First-principles data

Calculations on TaAu2Cu (P4mm) with PET-OMAD-S (machine-learned potential) yield a formation enthalpy of 0.0 eV atom⁻¹.
With PBEsol, we obtain for Sr3MnNi2O9 (P-3m1, #164) (remark: doubtful) a formation enthalpy of -1.8 eV atom⁻¹.
With PET-OMat-S (machine-learned potential), we obtain for Ni3RuCo4Si3Ge (Pm, #6) a formation enthalpy of -0.4 eV atom⁻¹.
Calculations on CsTlK2S2 (Pmn21, #31) with SevenNet-l3i5 (machine-learned potential) yield a formation enthalpy of -0.9 eV atom⁻¹.
With vdW-DF3-opt1, we obtain for Mg4ZnS3Se2 (Cm) (remark: doubtful: it includes the strain energy of another functional's geometry) a formation enthalpy of -1.3 eV atom⁻¹.
With r²SCAN, we obtain for SrInP (P4/nmm, #129) a formation enthalpy of -0.9 eV atom⁻¹.
Calculations on TiVNi2Si3Ge (C2/m, #12) with r²SCAN yield a formation enthalpy of -0.3 eV atom⁻¹.
With vdW-DF2, we obtain for La4PtCu3 (Pmm2, #25) a formation enthalpy of -0.6 eV atom⁻¹.
With MACE-MPA-0 (machine-learned potential), we obtain for MnCoFe6Pd2Ni2 (Pm, #6) a formation enthalpy of 0.0 eV atom⁻¹.
With LDA, we obtain for MgPb2Sn3Te6 (C2/m, #12) (remark: doubtful: it includes the strain energy of another functional's geometry) a formation enthalpy of -0.4 eV atom⁻¹.
With SCAN+rVV10, we obtain for Rb4CdP2 (R-3m) a formation enthalpy of -0.4 eV atom⁻¹.
Calculations on AgHg2GaSeS3 (Cm, #8) with PET-OMat-S (machine-learned potential) yield a formation enthalpy of -0.3 eV atom⁻¹.